Computed values

PET-OMAD-S (machine-learned potential) gives Sn3SiO8 (Immm) a bulk modulus B_0 of 199 GPa. PBEsol+DMFT predicts that F4 Fe1 Li1 (Cmmm) (uniaxial strain ε = +0.8% along [100]) has a largest screened d-shell local moment in the paramagnetic phase of 4.809 Bohr magnetons and a max. d-shell μ_inst of 4.826 Bohr magnetons. r²SCAN predicts that B2 Ba1 O6 Pb1 (R-3) has a unit-cell edge length a of 5.111 Å, a c-axis length of 18.20 Å, a volumetric mass density of 5.591 g/cc, an average nearest-neighbor distance ⟨d_NN⟩ of 1.589 Å, a minimum distance from Ba to its nearest neighbors of 2.701 Å and a maximum first-shell bond length around barium of 2.701 Å. GGA-PBEsol gives K1 P1 S2 (P-3m1) a bulk modulus B_0 of 52 GPa. Stillinger-Weber (force field) gives ordered Cd0.5Hg0.25Zn0.25Se (Cm) (under biaxial strain of -0.8% in the (001) plane) a mean atomic volume of 26.2 Å3/atom. GGA-PBEsol gives LaZrZn6 (P-6m2) a lowest zone-centre optic mode frequency (negative when imaginary) of 30.21 cm⁻¹. r²SCAN predicts that Cd1 Hg1 Se3 Zn1 (Cc) (uniaxial strain ε = -2% along [010]) has a theoretical E_g (direct) of 0.588 eV. GGA-PBEsol gives Au1 Ga1 S2 (I-42d) (constrained to the AgGaS2 lattice) a lowest zone-centre optic mode frequency (negative when imaginary) of -26.63 cm⁻¹. HISS gives ordered Cs0.5Rb1.5PtH2 (Amm2) a theoretical VBM–CBM gap of 2.09 eV. r²SCAN predicts that Be1 Te4 Zn3 (P-43m) (under biaxial strain of +3% in the (001) plane) (remark: without LO-TO splitting) has an ω_max(Γ) of 391 cm⁻¹. GGA-PBEsol gives NbRh3 (Pm-3m) a D(E) averaged from about 0.2 eV below to about 0.2 eV above E_F of 0.550 states/eV per atom and an average Fermi velocity of 5.364 10⁵ m/s. vdW-DF2 predicts that Ti2RuCu (Fm-3m) has a formation energy per atom of -0.40 eV atom⁻¹.